Computed values

Formula; Symmetry; System; Functional; Theoretical electronic band gap [eV]
Ag₃Cd₂AsO₆; #12; +2.4% shear deformation between [010] and [100]; MVS; 0.63
Ta3Co2Mo4; P-3m1; -; vdW-DF2; 0.00